4H-SiC(0001) with a single hydrogen atom chemisorbed on each first-layer Si atom, etch step (*C)Si(OH)3 + H2O(g) + H2O(g) → *CH + H2O(g) + Si(OH)4(g) (H2O breaking the last Si-C back bond, with a second H2O as the proton's relay; once the site has reacted with 2 H2O), 0.98 nm² slab model | RPBE//r2SCAN+rVV10 (remark: r2SCAN+rVV10 missed its lab check on barriers; may include the relief of strain in an etched pit; on the hexagonally stacked one of this polytype's two terraces; other bonds change too) | reverse barrier (from the adsorbed products) 4.93 eV
Be (beryllium) [P63/mmc], under [0001] uniaxial tensile stress | r2SCAN | true tensile stress (at 1% tensile strain) 3.90 GPa | true tensile stress (at 2.5% tensile strain) 9.53 GPa | true tensile stress (at 5% tensile strain) 17.0 GPa | true tensile stress (at 7.5% tensile strain) 20.7 GPa | true tensile stress (at 10% tensile strain) 23.0 GPa | true tensile stress (at 12.5% tensile strain) 24.4 GPa
Co monomer on a monolayer of Ir strained pseudomorphically to Cu(111) | r2SCAN+rVV10 (remark: the added element's arrangement is assumed) | distance to the nearest Ir atom (at the easiest hop's saddle) 2.42 Å | height above the clean surface's outermost atom (at the easiest hop's saddle) 2.02 Å | Bader charge (at the easiest hop's saddle) 0.55 e | magnitude of its Hirshfeld spin moment (at the easiest hop's saddle) 2.25 μB
ZB indium(III) phosphide, In_P center, charge +2, spin 1, about C3v symmetry, nucleus: In with 4 P at 2.55 to 2.59 Å, 6.3 Å from the atom with the most spin, mean of 3 alike | PBEsol on HSE06 geometries (remark: the ground state is unsure) | net spin on the atom (in its Voronoi cell) 0.012 electrons
interstitial oxygen near the interface of SiO2 on Si3N4, a-Si3N4 at 1.4 Å from interface 2, q = +2 with 2 bonded Si, q = -2 with 2 bonded Si, Fermi level at EV of amorphous Si3N4, against gas-phase O2 molecules | r2SCAN (remark: one site in one model; includes a wider rearrangement of the stack; its depth differs with its charge; not checked against measurements) | formation energy (charge +1) -0.37 eV
a-In–Ga–Zn–O with cation ratio In:Ga:Zn = 1:4:1, O atom (bonded to 2 In and 2 Ga; to 1 In and 2 Ga without the defect; 3.08 Å from the defect) at interstitial H (charge +1; as a hydroxyl; nearest metals Ga at 2.4 Å, In at 2.8 Å, Ga at 2.8 Å, Ga at 3.0 Å and In at 3.1 Å) | HSE06 on r2SCAN geometries (remark: such values missed their lab check; a learned potential made the glass) | quadrupole coupling C_Q of ¹⁷O 2.50 MHz
SiO2/4H-SiC(11-20) system with nitrogen incorporation, C atom (bonded to 1 H at 1.11 Å and 3 Si at 1.92 to 1.93 Å; bonded to the added H; 2.3 Å into the 4H-SiC from the interface) at interstitial H (charge +1; 3.3 Å into the 4H-SiC from the interface) in a stack | HSE06 ΔSCF (remark: atoms' shifts narrowly missed their lab check; one small model of the interface) | core-level C 1s binding-energy shift (relative to the same atom without the defect) 1.66 eV
bixbyite indium(III) oxide, Sn_In-O_i, lowest-energy configuration for each charge state | DD-r2SCAN (remark: the pair may not be bound; not checked against measurements) | relaxation volume (charge +2, Fermi level at the valence band top) 9.0 Å³ | relaxation volume (charge +2, Fermi level at the conduction band bottom) 20.4 Å³
HfZrO4 (HZO) [Pc], Cr_Hf center, polar orthorhombic phase, Hf and Zr in alternate (001) planes, charge 0, spin 1, about C1 symmetry, nucleus: O with 1 Cr at 1.96 Å, 1 Hf at 2.03 Å and 1 Zr at 2.15 Å, 1.96 Å from the atom with the most spin | HSE06 | principal ¹⁷O hyperfine value (smallest in size) 1.17 MHz | principal ¹⁷O hyperfine value (middle in size) -1.74 MHz | principal ¹⁷O hyperfine value (largest in size) 7.74 MHz | core-polarization part of the isotropic ¹⁷O hyperfine coupling -0.04 MHz
hydroxylated (101) face of α-cristobalite SiO2 with 4.9 OH nm⁻² present as single silanols, band of the bend of CH bonded to two O (the lower in wavenumber of 2 such; one mode per cell) at the reacting site after the step O-Ru(C5H5)* + HCOOH → O-Ru(O2CH)* + CpH (earlier: RuCp2 binds at O-H and loses Cp as CpH), A_cell = 1.6 nm² | r2SCAN+rVV10 (remark: such values missed their lab check in r2SCAN+rVV10; the product may have lower forms) | harmonic wavenumber 997 cm-1 | harmonic wavenumber with D in place of H 850 cm-1
CH3C(CH2)NH2* on Pt(111) | rev-vdW-DF2 (remark: this method missed its lab check) | adsorption energy (negative if bound) -2.05 eV | formation energy (against CH4(g), NH3(g) and H2(g)) 1.19 eV
c-silicon, As_Si-Te_Si, net magnetization 1 μB (q = +2), 0 μB (q = +1) | DD-r2SCAN (remark: it has rearranged away from the named sites; the pair isn't bound at some charges) | mass-weighted displacement ΔQ between the charge states (+2/+1) 5.86 amu^½ Å | largest displacement of an atom between the charge states (+2/+1) 0.61 Å
Ga7AlAs8 [F-43m], Al-site vanadium, ordered alloy, under the most favorable growth conditions for the defect, Δμ_V = -0.57 eV and Δμ_Al = -0.49 eV relative to the elemental phases | r2SCAN with HSE06 band edges (remark: not converged with the cell's size; not checked against measurements) | formation energy with Fermi level at valence band top (charge +1) 1.31 eV
vapor-phase conversion of ScH2Cl and SiH4 into ScH3 and SiH3Cl by exchange of ligands | ωB97X-D3(BJ) | reaction entropy at 298 K and 1 bar -0.9 J/(mol K) | zero-point contribution to the reaction enthalpy -4.6 kJ/mol
interstitial H atom near the interface of Al2O3 with Al0.25Ga0.75N(0001), 5.0 Å into the Al0.25Ga0.75N from interface 2, the N face, (000-1), of Al0.25Ga0.75N against Al2O3, bonded to 1 N at charge +1, bonded to 2 Al + 1 Ga at charge -1 | HSE06 (remark: one site in one model) | net spin moment (charge state +1) 0.00 μB | length of the H atom's shortest bond, to N (charge state +1) 1.006 Å | intrinsic atomic orbital (IAO) charge of the H atom (charge state +1) 0.25 e
B–O bond scission via acidic hydrolysis with H3O⁺(aq) in the B(OH)2–OSi(OH)3 cluster model of borosilicate glass, explicit solvation by 6 further H2O, 1 mol dm⁻³ etchant, by an associative mechanism | r2SCAN-D4/SMD//B3LYP-D4 (remark: this method missed its lab check; in ωB97M-V/SMD it lies below a neighboring minimum, so is no barrier from that side; probably too high, as the hydronium must stay beside the bond) | Gibbs energy of the second transition state relative to the separated reactants (2 H transfers, 25 °C) 38.5 kJ/mol | Gibbs energy of the third transition state relative to the separated reactants (B-O breaks and H transfer, 25 °C) 41.5 kJ/mol
aqueous H3O⁺-assisted H2O2 oxidation of the Si-Si bond of Si(SiH3)2(OH)-SiH3, a cluster model for silicon, 3 further explicit H2O molecules, [etchant] 1 M, preassociated, alternative path, multistep oxidation pathway | PBE0-D3(BJ)/SMD//B3LYP-D4 (remark: this method missed its lab check) | Gibbs energy barrier at 25 °C (largest rise from the reactants or any minimum reached first) 115.2 kJ/mol
amorphous indium zinc oxide with an atomic In:Zn ratio of 1:2, Zn atom (bonded to 4 O; 2.45 Å from the defect) at interstitial H (charge -1; as a hydroxyl; nearest metals Zn at 2.2 Å, Zn at 2.5 Å, Zn at 2.6 Å, In at 2.8 Å and In at 2.9 Å) | LAK on r2SCAN geometries (remark: such values missed their lab check; a learned potential made the glass; it may ionize in a larger cell; metals trap two of the electrons, and in HSE06 such forms are almost never as stable as charge +1) | quadrupole coupling C_Q of ⁶⁷Zn -23.8 MHz
neutral complex [Pb(C2H4NO2)2] in water, seesaw, singlet, ligand bound by 2 amine N and 2 carboxyl O; ligand, in any protonation state: glycinate | B3LYP-D4/C-PCM with 12 explicit outer waters | mean bond length from Pb to the ligand's carboxyl O 2.436 Å | mean bond length from Pb to the ligand's amine N 2.556 Å | number of hydrogen bonds donated to the outer waters 2 | number of hydrogen bonds accepted from the outer waters 5
bare wurtzite ZnO(10-10), ordered monolayer of the amine C12H27N (R-NH2 → RNH2*, R = dodecyl), 2.98 molecules per nm², 1 per cell | r2SCAN+rVV10 on rev-vdW-DF2 geometries (remark: this kind of calculation missed its lab check; such changes were mostly too negative) | change in work function on coating (the step in the vacuum level, with no band bending) -2.03 eV
a-In–Ga–Zn–O with cation ratio In:Ga:Zn = 1:3:2, O atom (neighbours Ga at 1.88 Å (which has 4 O), Zn at 1.99 Å (4 O), Zn at 2.08 Å (5 O), Zn at 2.20 Å (4 O); 2.79 Å from the defect) at an O vacancy (charge 0; the missing O was bonded to 2 In and 2 Zn; nearest metals Zn at 1.4 Å, In at 1.8 Å, Zn at 2.3 Å, In at 3.1 Å and Zn at 3.2 Å) | HSE06 on r2SCAN geometries (remark: such values missed their lab check; a learned potential made the glass) | quadrupole coupling C_Q of ¹⁷O 3.78 MHz | field-gradient asymmetry η 0.68
H_i in a-In-Sn-Zn-O (In:Sn:Zn = 1:1:1), model 3 (150 atoms/cell), Fermi level at EC, reservoir ½H2 | HISS (remark: a learned potential made the glass; the activation energy is too high, to judge by measurements on In-Ga-Zn oxides) | lowest formation energy plus long-range migration barrier (charge +1) 0.23 eV
interstitial Si near the interface of SiO2 on Si(001) (model 3), 5.4 Å into the Si from interface 1, bonded to 4 Si at charge +2, bonded to 4 Si at charge -1 | HISS (remark: one site in one model; the defect moves or rebonds away from this site; its depth differs with its charge; the same calculation in HSE06 missed its lab check) | transition level above valence band of Si (+2/0) 0.70 eV
amorphous gallium zinc oxide with an atomic Ga:Zn ratio of 1:1, Zn atom (bonded to 4 O; 2.79 Å from the defect) at interstitial H (charge -1; as a hydroxyl; nearest metals Ga at 2.5 Å, Zn at 2.6 Å, Zn at 2.8 Å, Zn at 2.8 Å and Ga at 3.1 Å) | LAK on r2SCAN geometries (remark: such values missed their lab check; a learned potential made the glass; metals trap two of the electrons; includes a lasting rearrangement of the glass) | quadrupole coupling C_Q of ⁶⁷Zn -22.5 MHz